Q: What does WC give for a (010)-oriented film of BeZnS<sub>2</sub> (film thickness ca. 12 Å, Miller–Bravais indices {10-10} in the hexagonal parent, Se substitution at the outermost S positions)?
A: The CBM depth below vacuum is 3.03 eV.

Q: What does r²SCAN+D3(BJ) give for the (110) surface plane of orthorhombic Li<sub>2</sub>SiO<sub>3</sub> (Cmc2<sub>1</sub>) (14.0 Å thick layer)?
A: The CBM depth below vacuum is 1.04 eV.

Q: What does r²SCAN give for a sheet of Sn4Se3S5 (remark: doubtful)?
A: The CBM depth below vacuum is 5.22 eV.

Task: estimate the HSE06 result for a 2D sheet of monoclinic SnCl<sub>2</sub> (C2/m) (number of layers: 2).
Answer: CBM depth below vacuum 3.50 eV